DFT results

[r²SCAN] Nb₂Ir₂In [P4/mbm, No. 127], (100) face, t_film = 3.8 Å: work function φ = 4.34 eV
[HSE12s] Y3PtPd2In3 [P-62m], (10-10) surface, 6.6 Å film: work function φ = 3.09 eV
[r²SCAN] TiVAs [P4/nmm, No. 129], (100) face, t_film = 5.3 Å: work function φ = 4.07 eV
[PBEsol] IrNiO₄, (001) film, ca. 10 Å thick, in the ordered crystal's own setting, outermost O sites occupied by S: work function φ = 5.50 eV
[LDA] Ni2CuIn [I-4m2], (100) surface, 7.5 Å film: work function φ = 4.74 eV
[PBEsol] ZrMnRh₂ [Fm3̄m, No. 225], (110) face, t_film = 8.9 Å: work function φ = 4.33 eV
[PBEsol] Fe₂Mo [P6₃/mmc, No. 194], (101̄0) face, t_film = 4.0 Å: work function φ = 4.50 eV
[optB86b-vdW] VNi₂Al₃ [P4/mmm, No. 123], (110) face, t_film = 7.8 Å: work function φ = 4.71 eV
[r²SCAN] Mg3IrAu2 [P4/mmm], (101) surface, 15.0 Å film: work function φ = 4.02 eV
[r²SCAN] rock-salt ThN [Fm-3m], (001) surface, 10.2 Å film: work function φ = 2.62 eV [measured: ThN (Fm-3m): work function = 3.1 eV]
[r²SCAN] NaFeP [P4/nmm, No. 129], (101) face, t_film = 9.8 Å (remark: doubtful): work function φ = 3.79 eV
[PBEsol] Pd₄Au₃Al [I4/mmm, No. 139], (100) face, t_film = 6.1 Å: work function φ = 5.22 eV
[HSE06] Y₂Rh₂Au [P4/mbm, No. 127], (101) face, t_film = 10.1 Å: work function φ = 3.19 eV
[PBEsol] La₃CSb [P6₃/mmc, No. 194], (101̄0) face, t_film = 12.1 Å: work function φ = 3.05 eV
[rVV10] CrZrTaC₃ [Imm2, No. 44], (010) face, t_film = 8.9 Å: work function φ = 4.10 eV
[TM] TaSn, (001) film, thickness ≈ 11 Å: work function φ = 4.09 eV
[mBEEF] CoPTe [P21/c], (010) surface, 8.7 Å film: work function φ = 4.98 eV
[r²SCAN] UGeTe [I4/mmm, No. 139], (100) face, t_film = 4.1 Å: work function φ = 4.80 eV
[r²SCAN] Hf3MoRu2, (110) film, about 11 Å thick: work function φ = 4.35 eV
[r²SCAN] MgTi₂Ga₂ [P4/mbm, No. 127], (101) face, t_film = 9.2 Å: work function φ = 3.71 eV
[PBEsol] Au₂Zn₂In [I4/mmm, No. 139], (100) face, t_film = 9.2 Å: work function φ = 4.31 eV
[r²SCAN] NiCu₃ [P4/mmm, No. 123], (110) face, t_film = 7.1 Å: work function φ = 4.68 eV
[rSCAN] PdTeI₂, sulfur substitutional on iodine (2-fold site) in a sheet, 6.25% S substitution (remark: doubtful): work function φ = 6.11 eV
[vdW-DF3-opt1] SrTl3 [Pm-3m], (111) surface, 11.3 Å film (remark: doubtful: the cells may differ in a second way, such as a distortion that only some of them made, so their differences needn't come from the stated change): work function φ = 3.52 eV
[PBEsol] V2MnRu3 [P4/mmm], (101) surface, 11.3 Å film (remark: not the ground state): work function φ = 4.10 eV
[PBEsol] TaRu₂ [I4₁/amd, No. 141], (101) face, t_film = 7.6 Å: work function φ = 4.43 eV
[PBEsol] La₂AlSi [Pmc2₁, No. 26], (010) face, t_film = 6.1 Å: work function φ = 3.28 eV
[PBEsol] Ba7Sr4Ca, (10-10) film, about 12 Å thick (on the ordered crystal's own axes), with K for the outermost Ba: work function φ = 2.36 eV
[PBEsol] Ca₂Ni [Pnma, No. 62], (010) face, t_film = 5.9 Å: work function φ = 2.82 eV
[HSE06] Mg₂TiAu₃ [P4/mmm, No. 123], (101) face, t_film = 6.0 Å (remark: doubtful): work function φ = 3.78 eV
[r²SCAN] Sr₂Pt₂Pd₂P₃ [I4̄m2, No. 119], (100) face, t_film = 8.3 Å: work function φ = 3.88 eV
[SOGGA] FeCo₂Pt₃Ni₂ [P4mm, No. 99], (110) face, t_film = 9.4 Å: work function φ = 5.09 eV